PBEsol predicts that NbCoNiAl in F-43m (-1% uniaxial strain along [111]) has a lowest optical-branch frequency at the BZ center (negative for an imaginary mode) of 101.1 cm-1.

rVV10 predicts that CaClI in C2/m (at a pressure of 1 GPa) has a lowest optical-branch frequency at the BZ center (negative for an imaginary mode) of 40.67 cm-1.